TiSiCSn [Pmn21]
functional: DFT (PBEsol)
crystal density: 5.655 g/cm³
mean nearest-neighbour (NN) spacing: 2.177 Å
lattice parameter a: 3.159 Å
b: 9.096 Å
lattice parameter c: 4.224 Å
Ti-site bond distance averaged over the first neighbor shell: 2.763 Å

SnGe2Te3 [P1], P1-ordered, unlike-pair fraction 56%
functional: DFT (PBEsol)
crystal density: 6.474 g/cm³
mean nearest-neighbour (NN) spacing: 2.883 Å
lattice parameter a: 7.383 Å
b: 7.395 Å
lattice parameter c: 7.406 Å

Ta2CN [P4/mmm]
functional: DFT (PBEsol)
crystal density: 15.01 g/cm³
mean nearest-neighbour (NN) spacing: 2.205 Å
lattice parameter a: 3.118 Å
lattice parameter c: 4.415 Å
average nearest-neighbor distance at the 6-coordinate Ta site: 2.206 Å

Nb3HfO8 [Pmmm]
functional: DFT (r2SCAN)
crystal density: 6.752 g/cm³
mean nearest-neighbour (NN) spacing: 2.031 Å
lattice parameter a: 3.021 Å
b: 6.865 Å
lattice parameter c: 6.941 Å
average nearest-neighbor distance at the 6-coordinate Nb site: 2.059 Å

TiRuTe [F-43m]
functional: DFT (PBEsol)
crystal density: 8.268 g/cm³
mean nearest-neighbour (NN) spacing: 2.623 Å
lattice parameter a: 6.057 Å
average nearest-neighbor distance at the 8-coordinate Ru site: 2.623 Å

cubic Ti2C, +3% isotropic strain within the (001) plane
functional: DFT (r2SCAN)
crystal density: 4.354 g/cm³
mean nearest-neighbour (NN) spacing: 2.088 Å
shortest C–neighbor distance in the first coordination shell: 2.088 Å
distance from C to its farthest first-shell neighbor: 2.133 Å
out-of-plane strain ε_⊥ for the (001) orientation: -3.509 %

SnWO4 [Cmmm]
functional: DFT (PBEsol)
crystal density: 8.456 g/cm³
mean nearest-neighbour (NN) spacing: 2.007 Å
lattice parameter a: 6.803 Å
b: 7.015 Å
lattice parameter c: 3.017 Å
average nearest-neighbor distance at the 6-coordinate W site: 2.021 Å

AlCuNiRh [P4mm]
functional: DFT (PBEsol)
crystal density: 8.588 g/cm³
mean nearest-neighbour (NN) spacing: 2.482 Å
lattice parameter a: 2.949 Å
lattice parameter c: 5.606 Å
average nearest-neighbor distance at the 14-coordinate Rh site: 2.704 Å

PtAu2Ag [F-43m]
functional: DFT (PBEsol)
crystal density: 17.65 g/cm³
mean nearest-neighbour (NN) spacing: 2.771 Å
lattice parameter a: 6.400 Å
average nearest-neighbor distance at the 8-coordinate Pt site: 2.771 Å

FeHfGe [P-62m]
functional: DFT (PBE)
crystal density: 11.06 g/cm³
mean nearest-neighbour (NN) spacing: 2.554 Å
lattice parameter a: 6.682 Å
lattice parameter c: 3.576 Å
average nearest-neighbor distance at the 15-coordinate Hf site: 3.018 Å
measured: a = 6.558, c = 3.721 Å (ZrNiAl type, X-ray diffraction)

CoPd [P-3m1]
functional: DFT (PBE)
crystal density: 10.31 g/cm³
mean nearest-neighbour (NN) spacing: 2.528 Å
lattice parameter a: 2.684 Å
lattice parameter c: 8.543 Å
average nearest-neighbor distance at the 12-coordinate Co site: 2.606 Å

AlInO3 [P63/mmc]
functional: DFT (PBEsol)
crystal density: 5.767 g/cm³
mean nearest-neighbour (NN) spacing: 1.940 Å
lattice parameter a: 3.256 Å
lattice parameter c: 11.91 Å
average nearest-neighbor distance at the 6-coordinate In site: 2.174 Å

Al4NiPtIr2 [Pm]
functional: DFT (PBEsol)
crystal density: 11.40 g/cm³
mean nearest-neighbour (NN) spacing: 2.504 Å
lattice parameter a: 5.209 Å
b: 3.981 Å
lattice parameter c: 5.558 Å
lattice angle β of the conventional cell: 109.4 degrees

ordered Mg0.75Zn0.25S [Cmmm]
functional: DFT (PBE)
crystal density: 3.150 g/cm³
mean nearest-neighbour (NN) spacing: 2.587 Å
lattice parameter a: 7.342 Å
b: 10.41 Å
lattice parameter c: 3.675 Å
average nearest-neighbor distance at the 6-coordinate S site: 2.599 Å

SnZnN2 [R3m]
functional: DFT (PBEsol)
crystal density: 6.508 g/cm³
mean nearest-neighbour (NN) spacing: 2.039 Å
lattice parameter a: 3.383 Å
lattice parameter c: 16.38 Å
average nearest-neighbor distance at the 4-coordinate Sn site: 2.092 Å

AlMgLiF6 [P-31c]
functional: DFT (PBE)
crystal density: 3.106 g/cm³
mean nearest-neighbour (NN) spacing: 1.876 Å
lattice parameter a: 4.901 Å
lattice parameter c: 8.854 Å
average nearest-neighbor distance at the 6-coordinate Mg site: 2.044 Å